Computed values

At the r2SCAN level, tetragonal MgBePb2P4 (I-4) shows a calculated VBM–CBM gap of 0.48 eV.
According to r2SCAN, zinc on the indium site (Zn_In) in rhombohedral Sc3In2Al2N7 (R-3m) (doped with 25% zinc) has a calculated largest energy gap near the Fermi level of 0.430 eV and a calculated occupied-unoccupied gap of 0.000 eV.
According to PET-OMat-S (machine-learned potential), a neutral missing lead atom (v_Pb) in trigonal PbSe (P-3m1) (supercell of 36 atoms, under lead-rich conditions) has a formation enthalpy of 1.50 eV.
At the HSE06 level, nitrogen on the sulfur site (N_S) (site 2 of 2) in rhombohedral CsScS2 (R3m) (substituted fraction x = 1/14) (remark: doubtful: a missing or small moment may come from starting with too little spin, or none) shows a ΔE_sub of 4.29 eV.
According to LDA, platinum on the boron site (Pt_B) in cubic BN (F-43m) (substituted fraction x = 1/27) (remark: doubtful: the moment doesn't fit the electron count, so bands are partly filled on this k-mesh) has a net μ_spin per cell of 0.653 μB and a maximum atom-resolved spin moment of 0.166 μB.
At the PBEsol+DMFT level, a neutral Se vacancy (site 1 of 7) in V2Pt2SSe7 (Pm) (24-atom cell) shows a largest local d moment surviving at long times in the paramagnet of 1.033 μB and a max. d-shell μ_inst of 1.990 μB.
According to r2SCAN, a (311) slab of cubic BaBi3 (Pm-3m) (4.6 Å slab) has a calculated VBM–CBM gap of 0.00 eV.
According to r2SCAN, the (100) surface of Pd5Zn2Si (Pbam) (13.4 Å film) has a mean nearest-neighbour distance of 2.471 Å, a slab thickness between the outermost nuclei of 12.39 Å and a minimum distance between any two atoms of 2.348 Å.
At the optB88-vdW level, a neutral missing hydrogen atom (v_H) in monoclinic H4MnO2Br2 (C2/m) (supercell of 36 atoms) (remark: not the ground state) shows a net μ_spin per cell of 19 μB and a maximum atom-resolved spin moment of 4.500 μB.
According to HISS, a (100) slab of tetragonal BaRuIrAs2 (I-4m2) (8.2 Å slab) (remark: doubtful: it includes the strain energy of another functional's geometry) has a surface energy σ of 1.22 J m-2.
At the HSE06 level, a neutral missing sulfur atom (v_S) in tetragonal Ca4Sb2S (I-42d) (relative to the pure elements, supercell of 28 atoms) (remark: doubtful: it includes the strain energy of another functional's geometry) shows a formation enthalpy of 4.51 eV.
At the PBEsol level, tetragonal Sc3RhCo2 (P4/mmm) shows a min. optical phonon freq. at Γ (imag. as negative) of 97.41 1/cm.